Computed values

Compound & Space group & Functional & Elastic constant (C11) [GPa] & Elastic constant (C12) [GPa] & Elastic constant (C13) [GPa] & Elastic constant (C22) [GPa] & Elastic constant (C23) [GPa] & Elastic constant (C33) [GPa] \\
\hline
ZnRuNiSc & Pmmm & r2SCAN & 221 & 112 & 138 & 247 & 103 & 233 \\